DFT results

Within r2SCAN+rVV10, rhombohedral Pb3SnSe3Te (R3m) (ε_biax = -2% in the (0001) plane) is found to have an energy relative to the unstrained cell of 5.564 meV/atom and a mean in-plane stress, positive in tension of -1.517 GPa.

tetragonal MnCoGa intermetallic (I4mm) was studied in GGA-PBEsol, where its elastic constant C12 equals 102.0 GPa, its elastic constant C13 equals 123.8 GPa, its elastic constant C33 equals 203.8 GPa, its elastic constant C44 equals 101.6 GPa, its largest spin moment on one atom equals 2.980 μB and its Poisson's ratio (Hill average) equals 0.339.

Within MACE-MPA-0+D3(BJ) (machine-learned potential), rhombohedral InBPSb (R3m) is found to have an energy of formation of 0.13 eV per atom.

Within optPBE-vdW, trigonal ZrTi4NbN6 (zirconium titanium niobium nitride) (P3m1) is found to have a volume of 10.3 Å³ per atom.

trigonal V2CN (P3m1) was studied in r2SCAN+SOC, where its volume equals 8.8 Å³ per atom.

Within evGW0@PBEsol, trigonal Hg2Mg4S3Se3 (P3m1) is found to have a calculated smallest direct gap of 1.732 eV.

Within vdW-DF2, trigonal Na2PdF6 (sodium palladium fluoride) (P-3m1) is found to have an energy of formation of -2.22 eV per atom.

15R-carborundum (R3m) (ε_biax = -0.8% in the (11-20) plane) was studied in HSE, where its calculated smallest direct gap equals 4.269 eV, its energy relative to the unstrained cell equals 2.414 meV/atom and its mean in-plane stress, positive in tension equals -4.750 GPa. In the lab, unstrained SiC (3C, F-43m) shows a smallest direct gap of 6.0 eV (298 K).

tetragonal MoNi4 intermetallic (I4/m) was studied in optB88-vdW, where its density of states within about 0.4 eV of the Fermi level equals 1.094 states/eV per atom.

orthorhombic BaTeSeS (Pmm2) was studied in HSE, where its volume equals 30.1 Å³ per atom.

orthorhombic LaNi2PC (Cmcm) (lattice parameters set to LaNi2PN values) was studied in r²SCAN, where its lowest optical phonon at the zone centre (negative if imaginary) equals 109.1 cm⁻¹.

inverse Heusler Fe2CoGa was studied in HSE, where its density of states within about 0.2 eV of the Fermi level equals 0.438 states/eV per atom, its spin polarisation near the Fermi level equals -48.27 % and its largest spin moment on one atom equals 3.107 μB.